Calculated properties

Task: estimate the evGW@r2SCAN result for V_Te× in Pb₃Se₂Te (P2/m) (24-atom cell).
Answer: computed widest gap near the Fermi level 0.260 eV and computed gap between filled and empty levels 0.225 eV